- hydroxyl-terminated α-Al2O3(0001) at a bridging OH coverage of 15.3 nm⁻², Cl atom (in Cl3Ga; bonded to Ga; accepting an H bond from O; one of 6 alike) of reacted Ga2Cl6 (split into 2 × Cl3Ga (on O)), adsorbed at an areal density of 0.73/nm²: PBEsol ΔSCF on r2SCAN+rVV10 geometries (remark: its lab check passed, but had no case like this; other products may be lower) Cl 2p3/2 core-level binding energy (CLBE, from the surface's pre-adsorption vacuum level, aligned to one measured peak) 203.29 eV
- hydroxylated monoclinic HfO2(-111), with 2.3 terminal OH and 2.3 bridging OH per nm², Cl atom (in Cl4W; bonded to W, and to Hf of the surface; Cl-W 2.44 Å, Cl-surface Hf 2.73 Å; one of 2 alike) of the adsorbed product of the step O-H* + WCl5 → O-WCl4* + HCl, coverage 0.76 per nm²: r2SCAN ΔSCF on r2SCAN+rVV10 geometries (remark: its lab check passed, but had no case like this; the product may have lower forms) Cl 2p3/2 core-level binding energy (CLBE, from the surface's pre-adsorption vacuum level, aligned to one measured peak) 203.96 eV
- clean (-111)-oriented monoclinic ZrO2 surface, Cl atom (bonded to Si, and to Zr of the surface; Cl-Si 2.20 Å, Cl-surface Zr 2.71 Å) of intact adsorbed SiHCl3, adsorbed at an areal density of 0.75/nm²: r2SCAN ΔSCF on r2SCAN+rVV10 geometries (remark: its lab check passed, but had no case like this; at best metastable, as a reacted form is lower) Cl 2p3/2 core-level binding energy (CLBE, from the surface's pre-adsorption vacuum level, aligned to one measured peak) 204.51 eV
- β-Si3N4(10-10) with 4.5 NH2 and 4.5 NH per nm², Cl atom (bonded to B; accepting 2 H bonds from N; one of 3 alike) of intact adsorbed BCl3, coverage 0.76 per nm²: PBEsol ΔSCF on r2SCAN+rVV10 geometries (remark: its lab check passed, but had no case like this) Cl 2p3/2 core-level binding energy (CLBE, from the surface's pre-adsorption vacuum level, aligned to one measured peak) 203.65 eV
- clean (10-10) surface of GaN, Cl atom (bonded to Ta, and to Ga of the surface; one of 4 alike) of intact adsorbed TaCl5, adsorbed at an areal density of 1.01/nm²: r2SCAN ΔSCF on r2SCAN+rVV10 geometries (remark: its lab check passed, but had no case like this; partly dissociated, with a bond stretched by over 18%) Cl 2p3/2 core-level binding energy (CLBE, from the surface's pre-adsorption vacuum level, aligned to one measured peak) 204.06 eV
- p(2×1)-O/Mo(110) (0.5 ML, threefold hollow), Cl atom (in Cl4W; bonded to W, and to 2 Mo of the surface) of reacted WCl5 (split into Cl4W (on Mo and O) and Cl (on Mo)), adsorbed at an areal density of 0.89/nm²: RPBE ΔSCF on r2SCAN+rVV10 geometries (remark: its lab check passed, but had no case like this; other products may be lower) Cl 2p3/2 binding energy (referenced to the Fermi level, calibrated to one measured line) 199.08 eV
- bare NiSi(010), in the setting Pnma, whose b is the shortest axis, Cl atom (in Cl4W; bonded to W) of reacted WCl5 (split into Cl4W (on Ni and Si) and Cl (on Si)), coverage 0.89 per nm²: RPBE ΔSCF on r2SCAN+rVV10 geometries (remark: its lab check passed, but had no case like this; the thin slab distorts; the surface is metastable, as it has a lower form; other products may be lower; a charge-transfer final state, so the main line may lie higher) Cl 2p3/2 binding energy (referenced to the Fermi level, calibrated to one measured line) 198.42 eV
- clean (110) surface of NiAl, Cl atom (bonded to W, and to Al of the surface; Cl-W 2.73 Å, Cl-surface Al 2.26 Å; one of 2 alike) of intact adsorbed WCl6, adsorbed at an areal density of 1.08/nm²: RPBE ΔSCF on r2SCAN+rVV10 geometries (remark: its lab check passed, but had no case like this; partly dissociated, with a bond stretched by over 18%; may be in another magnetic state; at best metastable, as a reacted form is lower) Cl 2p3/2 binding energy (referenced to the Fermi level, calibrated to one measured line) 198.29 eV
- clean Co(0001) surface, Cl atom (in ClMoO2; bonded to Mo) of the adsorbed product of the step MoO2Cl2 → MoO2Cl* + Cl*, adsorbed at an areal density of 1.19/nm²: PBEsol ΔSCF on r2SCAN+rVV10 geometries (remark: its lab check passed, but had no case like this; the product may have lower forms) Cl 2p3/2 binding energy (referenced to the Fermi level, calibrated to one measured line) 198.52 eV
- bare Ge(100), with buckled dimers (p(2×2)), Cl atom (bonded to Ge of the surface) of reacted PCl3 (split into Cl2P (on Ge) and Cl (on Ge)), coverage 0.78 per nm²: r2SCAN ΔSCF on r2SCAN+rVV10 geometries (remark: its lab check passed, but had no case like this; other products may be lower) Cl 2p3/2 core-level binding energy (CLBE, from the surface's pre-adsorption vacuum level, aligned to one measured peak) 203.10 eV
- bare C54-phase TiSi2(001), Cl atom (bonded to Si, and to Ti of the surface; one of 2 alike) of intact adsorbed SiCl2, adsorbed at an areal density of 0.64/nm²: PBEsol ΔSCF on r2SCAN+rVV10 geometries (remark: its lab check passed, but had no case like this; the thin slab distorts; the surface is metastable, as it has a lower form; at best metastable, as a reacted form is lower) Cl 2p3/2 binding energy (referenced to the Fermi level, calibrated to one measured line) 199.52 eV
- hydroxylated cubic bixbyite Y2O3(111) (3.1 bridging OH/nm²), Cl atom (in Cl3Ti; bonded to Ti) of the adsorbed product of the step O-H* + TiCl4 → O-TiCl3* + HCl, adsorbed at an areal density of 0.52/nm²: PBEsol ΔSCF on r2SCAN+rVV10 geometries (remark: its lab check passed, but had no case like this; the product may have lower forms) Cl 2p3/2 core-level binding energy (CLBE, from the surface's pre-adsorption vacuum level, aligned to one measured peak) 201.99 eV
- bare β-Ga2O3(010), Cl atom (bonded to 2 Ga of the surface) of reacted SiMe3Cl (split into C3H9Si (on O) and Cl (on Ga)), coverage 0.73 per nm²: PBEsol ΔSCF on r2SCAN+rVV10 geometries (remark: its lab check passed, but had no case like this; the surface is metastable, as it has a lower form; other products may be lower) Cl 2p3/2 core-level binding energy (CLBE, from the surface's pre-adsorption vacuum level, aligned to one measured peak) 205.35 eV
- amorphous SiO2 surface with OH at an areal density of 4.1 nm⁻², Cl atom (in ClSb; bonded to Sb) of the adsorbed product of the step O-H* + O-SbCl2* → (O)2SbCl* + HCl (earlier: SbCl3 binds at O-H and loses Cl as HCl), adsorbed at an areal density of 0.69/nm²: PBEsol ΔSCF on r2SCAN+rVV10 geometries (remark: its lab check passed, but had no case like this; one small patch, and a learned potential made the glass; the surface is metastable, as it has a lower form; the product may have lower forms; less sure, as electrons probably drifted into a level that the hole pulls down) Cl 2p3/2 core-level binding energy (CLBE, from the surface's pre-adsorption vacuum level, aligned to one measured peak) 204.98 eV
- bare GaAs(110), Cl atom (bonded to Ti; one of 2 alike) of intact adsorbed TiCl4, coverage 0.74 per nm²: PBEsol ΔSCF on r2SCAN+rVV10 geometries (remark: its lab check passed, but had no case like this) Cl 2p3/2 core-level binding energy (CLBE, from the surface's pre-adsorption vacuum level, aligned to one measured peak) 203.24 eV
- clean (10-10) surface of AlN, Cl atom (bonded to Ta, and to Al of the surface; one of 4 alike) of intact adsorbed TaCl5, adsorbed at an areal density of 1.08/nm²: HSE06 ΔSCF on r2SCAN+rVV10 geometries (remark: its lab check passed, but had no case like this; partly dissociated, with a bond stretched by over 18%; at best metastable, as a reacted form is lower) Cl 2p3/2 core-level binding energy (CLBE, from the surface's pre-adsorption vacuum level, aligned to one measured peak) 204.18 eV
- clean Rh(111) surface, Cl atom (in Cl3W; bonded to W, and to 2 Rh of the surface) of the adsorbed product of the step WCl4* → WCl3* + Cl* (earlier: WCl5 dissociates at its bond to Cl), adsorbed at an areal density of 1.01/nm²: RPBE ΔSCF on r2SCAN+rVV10 geometries (remark: its lab check passed, but had no case like this; the product may have lower forms) Cl 2p3/2 binding energy (referenced to the Fermi level, calibrated to one measured line) 198.91 eV
- hydroxylated (001) surface of anatase TiO2 with 4.7 terminal OH groups per nm², Cl atom (bonded to Hf) of intact adsorbed HfCl4, adsorbed at an areal density of 0.78/nm²: r2SCAN ΔSCF on r2SCAN+rVV10 geometries (remark: its lab check passed, but had no case like this; the real surface's full reconstruction is left out) Cl 2p3/2 core-level binding energy (CLBE, from the surface's pre-adsorption vacuum level, aligned to one measured peak) 204.14 eV
- clean W(110) surface, Cl atom (in ClSi; bonded to Si) of reacted SiCl2 (split into ClSi (on W) and Cl (on W)), adsorbed at an areal density of 0.88/nm²: PBEsol ΔSCF on r2SCAN+rVV10 geometries (remark: its lab check passed, but had no case like this; other products may be lower) Cl 2p3/2 binding energy (referenced to the Fermi level, calibrated to one measured line) 198.98 eV